amorphous Ga-Zn mixed oxide with a molar Ga-to-Zn ratio of 1:2, O atom (bonded to 1 Ga and 2 Zn; 2.77 Å from the defect) at interstitial H (charge +1; as a hydroxyl; nearest metals Zn at 2.4 Å, Zn at 2.4 Å, Zn at 2.4 Å, Ga at 2.6 Å and Zn at 2.8 Å) by r²SCAN (remark: not checked against measurements; a learned potential made the glass; includes a lasting rearrangement of the glass; without the cell's charged background, about 0.2 eV higher per unit of positive charge; with the core hole its sign may differ) => initial-state O 1s core-level binding energy shift relative to the O average in the defect-free film -0.72 eV, change in the atom's initial-state O 1s binding energy on introducing the defect -0.28 eV
a-Ga2O3, O atom (bonded to 3 Ga; 2.89 Å from the defect) at an O vacancy holding two H (charge 0; as two H on metals; the missing O was bonded to 3 Ga; nearest metals Ga at 1.6 Å, Ga at 2.0 Å, Ga at 2.1 Å, Ga at 3.0 Å and Ga at 3.6 Å) by r²SCAN (remark: not checked against measurements; a learned potential made the glass; with the core hole its sign may differ) => initial-state O 1s core-level binding energy shift relative to the O average in the defect-free film -0.30 eV, change in the atom's initial-state O 1s binding energy on introducing the defect -0.02 eV
amorphous In-Ga-Zn oxide (In:Ga:Zn = 3:1:1), O atom (neighbours In at 2.08 Å (which has 4 O), In at 2.26 Å (4 O), In at 2.26 Å (6 O); 2.29 Å from the defect) at an O vacancy (charge 0; the missing O was bonded to 4 In; nearest metals In at 1.8 Å, In at 1.9 Å, In at 2.3 Å, In at 2.8 Å and Zn at 3.8 Å) by r²SCAN (remark: not checked against measurements; a learned potential made the glass; the structure isn't a minimum in HSE06; includes a lasting rearrangement of the glass; with the core hole its sign may differ) => initial-state O 1s core-level binding energy shift relative to the O average in the defect-free film -0.13 eV, change in the atom's initial-state O 1s binding energy on introducing the defect 0.62 eV
amorphous In-Ga mixed oxide with a molar In-to-Ga ratio of 1:2, O atom (bonded to 2 In and 1 Ga; 2.52 Å from the defect) at an O vacancy with two H 3.5 and 4.1 Å away (charge 0; as two H on metals; the missing O was bonded to 1 In and 2 Ga; the metals nearest to the vacant site are Ga at 2.0 Å, In at 2.0 Å, Ga at 2.3 Å, In at 3.0 Å and In at 3.5 Å) by r²SCAN (remark: not checked against measurements; a learned potential made the glass; with the core hole its sign may differ) => initial-state O 1s core-level binding energy shift relative to the O average in the defect-free film -0.17 eV, change in the atom's initial-state O 1s binding energy on introducing the defect -0.03 eV
amorphous phase of In-Ga-Zn-O with 2:1:3 cation stoichiometry, O atom (bonded to 3 In and 1 Zn; 3.72 Å from the defect) at interstitial H (charge -1; as a hydroxyl; nearest metals Zn at 2.3 Å, Zn at 2.4 Å, Zn at 2.5 Å, Zn at 2.6 Å and In at 2.8 Å) by r²SCAN (remark: not checked against measurements; a learned potential made the glass; metals trap two of the electrons, and in HSE06 such forms are almost never as stable as charge +1; includes a lasting rearrangement of the glass; without the cell's charged background, about 0.2 eV higher per unit of positive charge; with the core hole its sign may differ) => initial-state O 1s core-level binding energy shift relative to the O average in the defect-free film -0.22 eV, change in the atom's initial-state O 1s binding energy on introducing the defect -0.03 eV
amorphous phase of In-Ga-Zn-O with 1:3:6 cation stoichiometry, O atom (bonded to 1 In, 1 Ga and 2 Zn; 2.75 Å from the defect) at an O vacancy holding one H (charge -1; as H on metal; the missing O was bonded to 1 In, 1 Ga and 2 Zn; nearest metals Zn at 1.5 Å, Ga at 1.7 Å, Zn at 2.0 Å, In at 2.6 Å and Ga at 3.5 Å) by r²SCAN (remark: not checked against measurements; a learned potential made the glass; metals trap two of the electrons, and in HSE06 such forms are almost never as stable as charge +1; without the cell's charged background, about 0.2 eV higher per unit of positive charge; with the core hole its sign may differ) => initial-state O 1s core-level binding energy shift relative to the O average in the defect-free film -0.24 eV, change in the atom's initial-state O 1s binding energy on introducing the defect -0.24 eV
amorphous In-Ga mixed oxide with a molar In-to-Ga ratio of 1:5, O atom (bonded to 3 Ga; 2.95 Å from the defect) at an O vacancy holding two H (charge 0; as two H on metals; the missing O was bonded to 3 Ga; nearest metals Ga at 1.9 Å, Ga at 2.0 Å, Ga at 2.1 Å, Ga at 3.7 Å and Ga at 3.9 Å) by r²SCAN (remark: not checked against measurements; a learned potential made the glass; with the core hole its sign may differ) => initial-state O 1s core-level binding energy shift relative to the O average in the defect-free film 0.84 eV, change in the atom's initial-state O 1s binding energy on introducing the defect 0.07 eV
amorphous In-Zn mixed oxide with a molar In-to-Zn ratio of 2:1, O atom (bonded to 3 In and 1 Zn; 3.28 Å from the defect) at interstitial H (charge +1; as a hydroxyl; nearest metals Zn at 2.4 Å, In at 2.6 Å, In at 2.8 Å, In at 2.9 Å and In at 3.0 Å) by r²SCAN (remark: not checked against measurements; a learned potential made the glass; the structure isn't a minimum in HSE06; without the cell's charged background, about 0.2 eV higher per unit of positive charge; with the core hole its sign may differ) => initial-state O 1s core-level binding energy shift relative to the O average in the defect-free film 0.11 eV, change in the atom's initial-state O 1s binding energy on introducing the defect 0.01 eV
amorphous phase of In-Ga-Zn-O with 1:2:1 cation stoichiometry, O atom (bonded to 2 Ga and 1 Zn; 3.07 Å from the defect) at interstitial H (charge -1; as a hydroxyl; nearest metals Zn at 2.5 Å, Ga at 2.5 Å, Ga at 2.6 Å, Zn at 2.9 Å and Ga at 3.1 Å) by r²SCAN (remark: not checked against measurements; a learned potential made the glass; it may ionize in a larger cell; metals trap two of the electrons, and in HSE06 such forms are almost never as stable as charge +1; includes a lasting rearrangement of the glass; without the cell's charged background, about 0.2 eV higher per unit of positive charge; with the core hole its sign may differ) => initial-state O 1s core-level binding energy shift relative to the O average in the defect-free film 0.11 eV, change in the atom's initial-state O 1s binding energy on introducing the defect -0.60 eV
amorphous Ga-Zn mixed oxide with a molar Ga-to-Zn ratio of 1:5, O atom (bonded to 4 Zn; 2.90 Å from the defect) at interstitial H (charge -1; as H on metal; nearest metals Zn at 1.7 Å, Ga at 1.8 Å, Zn at 2.2 Å, Zn at 3.0 Å and Zn at 3.1 Å) by r²SCAN (remark: not checked against measurements; a learned potential made the glass; usually not the lowest form at this charge; without the cell's charged background, about 0.2 eV higher per unit of positive charge; with the core hole its sign may differ) => initial-state O 1s core-level binding energy shift relative to the O average in the defect-free film -0.10 eV, change in the atom's initial-state O 1s binding energy on introducing the defect -0.26 eV
amorphous Ga-Zn mixed oxide with a molar Ga-to-Zn ratio of 1:1, O atom (bonded to 1 Ga and 3 Zn; to 1 Ga and 2 Zn without the defect; 3.02 Å from the defect) at an O vacancy holding two H (charge 0; as two H on metals; the missing O was bonded to 2 Ga and 1 Zn; nearest metals Ga at 1.7 Å, Ga at 2.9 Å, Ga at 3.1 Å, Zn at 3.6 Å and Ga at 3.7 Å) by r²SCAN (remark: not checked against measurements; a learned potential made the glass; includes a lasting rearrangement of the glass; with the core hole its sign may differ) => initial-state O 1s core-level binding energy shift relative to the O average in the defect-free film -0.27 eV, change in the atom's initial-state O 1s binding energy on introducing the defect -0.03 eV
amorphous phase of In-Ga-Zn-O with 3:2:1 cation stoichiometry, O atom (bonded to 3 In and 1 Ga; 3.65 Å from the defect) at an O vacancy (charge +2; the missing O was bonded to 4 In; nearest metals In at 2.3 Å, In at 2.4 Å, In at 2.6 Å, In at 2.7 Å and Ga at 3.3 Å) by r²SCAN (remark: not checked against measurements; a learned potential made the glass; the structure isn't a minimum in HSE06; without the cell's charged background, about 0.2 eV higher per unit of positive charge; with the core hole its sign may differ) => initial-state O 1s core-level binding energy shift relative to the O average in the defect-free film -0.52 eV, change in the atom's initial-state O 1s binding energy on introducing the defect 0.17 eV
amorphous Ga-Zn mixed oxide with a molar Ga-to-Zn ratio of 5:1, O atom (of a hydroxyl; neighbours Ga at 1.90 Å (which has 4 O), Ga at 1.90 Å (4 O); H at 0.969 Å; 0.97 Å from the defect) at interstitial H (charge +1; as a hydroxyl; nearest metals Ga at 2.5 Å, Ga at 2.5 Å, Ga at 2.8 Å, Zn at 3.1 Å and Zn at 3.3 Å) by r²SCAN (remark: not checked against measurements; a learned potential made the glass; without the cell's charged background, about 0.2 eV higher per unit of positive charge; with the core hole its sign may differ) => initial-state O 1s core-level binding energy shift relative to the O average in the defect-free film 1.40 eV, change in the atom's initial-state O 1s binding energy on introducing the defect 1.91 eV
amorphous Ga-Zn mixed oxide with a molar Ga-to-Zn ratio of 2:1, O atom (bonded to 2 Ga and 1 Zn; 2.73 Å from the defect) at an O vacancy (charge +2; the missing O was bonded to 2 Ga and 1 Zn; nearest metals Ga at 2.3 Å, Ga at 2.5 Å, Ga at 2.6 Å, Zn at 3.1 Å and Ga at 3.4 Å) by r²SCAN (remark: not checked against measurements; a learned potential made the glass; without the cell's charged background, about 0.2 eV higher per unit of positive charge; with the core hole its sign may differ) => initial-state O 1s core-level binding energy shift relative to the O average in the defect-free film 0.40 eV, change in the atom's initial-state O 1s binding energy on introducing the defect 0.13 eV
amorphous In-Ga-Zn oxide (In:Ga:Zn = 1:3:2), O atom (bonded to 1 In and 2 Ga; 2.35 Å from the defect) at an O vacancy (charge +2; the missing O was bonded to 1 In and 2 Ga; nearest metals Ga at 2.4 Å, In at 2.5 Å, Ga at 2.5 Å, Zn at 2.9 Å and Zn at 3.3 Å) by r²SCAN (remark: not checked against measurements; a learned potential made the glass; without the cell's charged background, about 0.2 eV higher per unit of positive charge; with the core hole its sign may differ) => initial-state O 1s core-level binding energy shift relative to the O average in the defect-free film 0.58 eV, change in the atom's initial-state O 1s binding energy on introducing the defect 0.50 eV
amorphous In-Zn oxide (In:Zn = 1:2), O atom (bonded to 1 In and 3 Zn; 3.53 Å from the defect) (the lower in shift of 2 such) at an O vacancy holding one H (charge +1; as H on metal; the missing O was bonded to 4 Zn; nearest metals Zn at 1.9 Å, Zn at 1.9 Å, Zn at 2.4 Å, Zn at 3.1 Å and Zn at 3.2 Å) by r²SCAN (remark: not checked against measurements; a learned potential made the glass; without the cell's charged background, about 0.2 eV higher per unit of positive charge; with the core hole its sign may differ) => initial-state O 1s core-level binding energy shift relative to the O average in the defect-free film -0.25 eV, change in the atom's initial-state O 1s binding energy on introducing the defect 0.12 eV